{"formula": "hydroxylated Al₂O₃(0001) of the α phase, with 15.3 bridging OH groups per nm²", "case": "reaction O-H* + BEt3 → O-BEt2* + C2H6 (first ligand exchange), 1.37 nm² cell", "xc": "r2SCAN+rVV10", "remark": "other bonds change too", "newly formed B–O bond distance in the final state [angstrom]": 1.36}